Simulation summary

Q: What does r2SCAN meta-GGA give for TaMn₂ (#227)?
A: The C* is 0.0, the perceptual lightness L* is 81, the a* value is 0.00, the CIE 1976 colour parameter b* is 0.0, the minimum principal-axis plasma energy ħω_p,min is 2.35 eV and the intermediate-to-maximum principal plasma frequency ratio is 0.84.

Task: estimate the r2SCAN+rVV10 result for BPSe₄ (#23).
Answer: net spin moment 0.00 μB/atom

Task: estimate the r2SCAN meta-GGA result for LiTaCoIn (#216).
Answer: crystal density 10.54 g/cm3 and cohesive energy per atom 4.24 eV atom⁻¹

Task: estimate the r2SCAN+rVV10 result for LaNb3S6 (P6322).
Answer: compression modulus 88 GPa

Q: What does r2SCAN meta-GGA give for MoN₂ (molybdenum dinitride) (#187)?
A: The ΔHf is -0.40 eV atom⁻¹.

Q: What does r2SCAN+rVV10 give for the (100) surface plane of TlHg₂Cl₅ (#11)?
A: The surface energy is 0.16 J/m2.

Q: What does r2SCAN meta-GGA give for FeGa2N3 (Pmn21)?
A: The crystal density is 5.80 g/cm3, the energy above the lowest-energy combination of other phases is 25 meV/atom and the cohesive energy per atom is 4.58 eV atom⁻¹.

Task: estimate the GGA-PBEsol result for the (101) surface of Ta13Nb2 (P42/mnm).
Answer: surface energy 2.71 J/m2

Task: estimate the r2SCAN meta-GGA result for Pb₃MgS₄ (#217).
Answer: theoretical VBM–CBM gap 1.30 eV

Q: What does phonons at Γ and the response to a field (r2SCAN) give for zinc blende beryllium polonide (#216) (temperature: 600, bands: hse06, carriers: electrons, doping: 19)?
A: The εs (AMSET input) is 9.7 and the effective POP energy is 57 meV.

Q: What does r2SCAN meta-GGA give for BaSeO₃ (barium selenite) (#9)?
A: The crystal density is 5.21 g/cm3, the energy above the lowest-energy combination of other phases is 75 meV/atom and the cohesive energy per atom is 4.61 eV atom⁻¹.

Task: estimate the r2SCAN+rVV10 result for Pt2SiS6 (R-3).
Answer: ΔHf -0.57 eV atom⁻¹

Q: What does vdW-DF3-opt2 give for La₂Ge₃Te₅Se₃S₂ (#31)?
A: The net spin moment is 0.00 μB/atom.

Task: estimate the r2SCAN+U result for NiAu₃O₆ (#166).
Answer: volume 16.9 A^3/atom

Q: What does Boltzmann equation in r2SCAN give for Cs₈Ta₆O₁₉ (caesium hexatantalate) (#87) (temperature: 300)?
A: The average lattice thermal conductivity at 300 K (r2SCAN) is 0.51 W/(m·K), the 300 K lattice thermal conductivity (LTC) in the lowest-κ direction from r2SCAN Boltzmann transport calculations is 0.50 W/(m·K), the ratio of largest to smallest principal lattice thermal conductivity at 300 K from the phonon Boltzmann equation at the r²SCAN level is 1.08, the average relative linewidth ⟨Γ/ω⟩ at 300 K from the r2SCAN phonon Boltzmann equation is 3.20 % and the fraction of the phonon thermal conductivity carried by interband tunneling at 300 K (r2SCAN BTE) is 31.00 %.

Task: estimate the r2SCAN+rVV10 result for the (221) surface plane of rock salt cadmium(II) telluride (#225) (remark: perhaps lowered by a distortion).
Answer: surface energy 0.49 J/m2

Task: estimate the r2SCAN+rVV10 result for the (11-20) surface plane of Pb₄Bi₃ (#148).
Answer: electron work function 4.04 eV

Q: What does r2SCANh give for MgGa(CN₂)₂(OH) (#9)?
A: The volume is 10.4 A^3/atom.

Q: What does r2SCAN meta-GGA give for Ti₆CrFe₁₄Si₇ (#148)?
A: The crystal density is 7.00 g/cm3 and the cohesive energy per atom is 5.09 eV atom⁻¹.

Q: What does r2SCAN meta-GGA give for MoOs₃ (#25)?
A: The volume is 14.4 A^3/atom.

Q: What does r2SCAN+rVV10 give for the (010) surface plane of Mg₃H₄O (#63)?
A: The ionization energy is 5.99 eV.

Q: What does r2SCAN meta-GGA give for Ti₂Re₃Al₂ (#139)?
A: The compression modulus is 214 GPa.

Task: estimate the r2SCAN meta-GGA result for YThB₅ (#62).
Answer: compression modulus 140 GPa

Task: estimate the r2SCAN+rVV10 result for MgTiN2 (I-42d).
Answer: elastic shear modulus 64 GPa and Young's modulus 169 GPa